solid Al2(C7H10F6NO2)2(Me)4 (C7H10F6NO2 has SMILES COCCNCC([O-])(C(F)(F)F)C(F)(F)F), molecular crystal, space group P21/c, Z = 2 in the primitive cell, hypothetical structure based on the In analogue
functional: rev-vdW-DF2
average Al–O bond length: 2.034 angstrom
average Al–C bond length: 1.987 angstrom
average Al–N bond length: 2.176 angstrom
nearest O–H distance between neighboring molecules: 2.34 angstrom
nearest C–H distance between neighboring molecules: 2.62 angstrom
nearest F–H distance between neighboring molecules: 2.42 angstrom

amorphous AlSnZnO with metal composition Al:Sn:Zn = 1:2:4 in atomic ratio
functional: r2SCAN
remark: a learned potential made the glass; not checked against measurements
average Al-O bond length: 1.814 angstrom
average Sn-O bond length: 2.075 angstrom
average Zn-O bond length: 2.026 angstrom
mean number of nearest neighbours around Al: 4.38
mean number of nearest neighbours around Sn: 5.72
mean number of nearest neighbours around Zn: 4.33

solid Al2Cu2(OtBu)8, molecular solid crystallizing in P-1, primitive cell containing 1 formula unit
functional: rev-vdW-DF2
remark: the crystal's bond lengths may be wrong, to judge by measurements
average Al–O bond length: 1.778 angstrom
average Cu–O bond length: 1.882 angstrom
mean Cu-Cu bond length: 2.579 Å
closest intermolecular C···C contact: 3.36 angstrom
nearest C–H distance between neighboring molecules: 2.84 angstrom
closest intermolecular H···H contact: 2.28 angstrom